Q: What does r2SCAN give for MnTaO4 (No. 2)?
A: The formation energy from the elements is -2.67 eV atom⁻¹.

Task: estimate the r2SCAN result for CaNiIr (No. 74).
Answer: formation energy from the elements -0.40 eV atom⁻¹

Task: estimate the r2SCAN result for HfCuGa (P63mc).
Answer: formation energy from the elements -0.47 eV atom⁻¹

Q: What does r2SCAN+rVV10 give for ErAgSn (No. 186)?
A: The formation energy from the elements is -0.66 eV atom⁻¹.

Q: What does r2SCAN give for Sc32Mg16BO16 (No. 160) (ISPIN = 1)?
A: The formation energy from the elements is -1.56 eV atom⁻¹.

Task: estimate the r2SCAN+rVV10 result for BaSe2S (No. 113).
Answer: formation energy from the elements -1.24 eV atom⁻¹

Task: estimate the r2SCAN+rVV10 result for orthorhombic GeS (Pnma).
Answer: formation energy from the elements -0.28 eV atom⁻¹
Experimentally, it has a formation enthalpy of -69 kJ/mol, or -0.358 eV/atom (orthorhombic).

Q: What does r2SCAN+rVV10 give for AgCu3Ga4Te8 (No. 1)?
A: The formation energy from the elements is -0.31 eV atom⁻¹.

Task: estimate the r2SCAN+rVV10 result for chalcopyrite CuBSe2 (I-42d).
Answer: formation energy from the elements -0.19 eV atom⁻¹

Q: What does r2SCAN give for Ni5P4 (No. 186)?
A: The formation energy from the elements is -0.50 eV atom⁻¹.

Q: What does r2SCAN give for NaGaSiO4 (No. 33)?
A: The formation energy from the elements is -2.50 eV atom⁻¹.

Task: estimate the r2SCAN+U result for ErMoF6 (Fm-3m).
Answer: formation energy from the elements -3.63 eV atom⁻¹

Q: What does r2SCAN give for ordered RhIn0.2Ga0.8 (No. 123)?
A: The formation energy from the elements is -0.69 eV atom⁻¹.

Task: estimate the r2SCAN+U result for Mg3MnO4 (No. 166).
Answer: formation energy from the elements -2.77 eV atom⁻¹

Q: What does r2SCAN+rVV10 give for α-Cs3Sb2Cl9 (P-3m1)?
A: The formation energy from the elements is -1.72 eV atom⁻¹.

Q: What does r2SCAN give for Ni3Sn2Sb (No. 63)?
A: The formation energy from the elements is -0.24 eV atom⁻¹.

Task: estimate the HSE06 result for Mg4GeS6 (No. 9).
Answer: formation energy from the elements -1.23 eV atom⁻¹

Task: estimate the r2SCAN result for Pr2Zr3O8Br2 (No. 60).
Answer: formation energy from the elements -3.40 eV atom⁻¹

Q: What does r2SCAN give for Ta2NbPd3 (Pmma)?
A: The formation energy from the elements is -0.28 eV atom⁻¹.

Task: estimate the r2SCANh result for YBi3Ta12O36 (No. 8).
Answer: formation energy from the elements -2.92 eV atom⁻¹

Q: What does r2SCAN give for Mn5Co6Ga (No. 71)?
A: The formation energy from the elements is -0.15 eV atom⁻¹.

Q: What does HSE06 give for BaV3O8 (P21/m)?
A: The formation energy from the elements is -2.69 eV atom⁻¹.

Task: estimate the r2SCAN+rVV10 result for CsYSe2 (No. 166).
Answer: formation energy from the elements -2.04 eV atom⁻¹

Q: What does r2SCAN give for LuPtP (No. 187)?
A: The formation energy from the elements is -1.42 eV atom⁻¹.